Calculated properties

crystal  symmetry  case  method  formation energy [eV/atom]  expt.
scheelite-type strontium tungstate  -  -  HSE06  -2.69  formation enthalpy = -2.879 eV/atom (298 K)
Hf2 Mg1 O5  Cc  NSP calculation  r2SCAN  -3.47  -
K1 O3 Ru1  R-3  -  HSE06  -1.23  -
B16 Be7 Zr6  R-3m  -  r2SCAN  -0.59  -